First-principles data

[HSE06 on r2SCAN geometries] amorphous InGaZnO4, O atom (bonded to 2 In and 1 Ga; 3.28 Å from the defect) at an O vacancy (charge 0; the missing O was bonded to 2 In and 1 Zn; nearest metals In at 1.7 Å, In at 2.0 Å, Zn at 2.6 Å, Ga at 3.4 Å and Ga at 3.7 Å) (remark: such values missed their lab check; a learned potential made the glass): ¹⁷O quadrupolar coupling constant C_Q = 4.29 MHz
[HSE06 ΔSCF on r2SCAN+rVV10 geometries] amorphous SiO2 with 4.1 OH groups/nm², Si atom (in Cl4HOSi2; bonded to O, Cl and Si, and to O of the surface) of the adsorbed product of the step O-Si(SiCl3)Cl2* + H2O → O-Si(SiCl3)Cl(OH)* + HCl (earlier: Si2Cl6 binds at O-H and loses Cl as HCl; SiCl3 = trichlorosilyl), adsorbate coverage of 0.69 per nm² (remark: not checked against measurements; one small patch, and a learned potential made the glass; the surface is metastable, as it has a lower form; the product may have lower forms): Si 2p3/2 BE shift (reference: Si attached to Si and 3 Cl in Si2Cl6 vapor) = -1.13 eV
[r2SCAN+rVV10] a free-standing (101) film of 5 cation layers cut from tetragonal (P42/nmc) HfO2, indexed on a 3.6 × 3.6 × 5.2 Å cell, 2×1 cell, bare (remark: not checked against measurements): mean surface M–(μ_3-O) bond distance = 2.22 Å, Bader partial charge averaged over surface oxygen atoms bridging 3 cations = -1.34 e, mean surface M–(μ_4-O) bond distance = 2.19 Å, Bader partial charge averaged over surface oxygen atoms bridging 4 cations = -1.33 e
[harmonic transition-state theory on rev-vdW-DF2] elementary step Al(CH3)3Cl* + * → Al(CH3)3* + Cl* on Ru(0001) (remark: this method missed its lab check on barriers; the barrier may be far too high, as the path may not begin at the reactant's lowest pose; further bonds break past the saddle): log₁₀(k_−1/s⁻¹), reverse step, per site with θ = 1 for each reacting adsorbate, T = 300 °C = 2.5
[HSE06 ΔSCF on r2SCAN+rVV10 geometries] Si(100)-(2×1), with one H on each dimer atom, surface Si atom (bonded to 3 Si, and to C of the adsorbate; 0.6 Å below the adsorbate-free surface's top heavy atom; one of 2 alike) beside intact adsorbed CH2, coverage 0.85 per nm² (remark: at best metastable, as a reacted form is lower; a bond of the surface opens): Si 2p3/2 BE (vs. E_vac of the adsorbate-free surface, one-point calibration to experiment) = 104.11 eV, ΔE_B(Si 2p3/2) relative to the substrate line = 0.19 eV